Simulation summary

At the PBEsol on HSE06 geometries level, F incorporated on the O sublattice complexed with Sc incorporated on the Hf sublattice in hafnium oxide HfO₂ [Pca2₁, orthorhombic] (charge +1, spin 1/2, on the O site with 3 Hf at a mean 2.10 Å, about C1 symmetry, nucleus: Hf with 7 O at 2.03 to 2.24 Å, 2.24 Å from the atom with the most spin) (remark: a lower, rearranged state exists; the electron may be partly the host's own; the isotropic part lacks core polarization) shows an isotropic hyperfine coupling constant of ¹⁷⁷Hf of -11.8 MHz and a ¹⁷⁷Hf anisotropic hyperfine parameter b (A∥ = a + 2b) of -0.34 MHz.